We ran r2SCAN+U on TiV2O6 in P42/mnm and found that its mass density is 4.52 g/cm³ and its energy relative to competing phases is 19 meV per atom.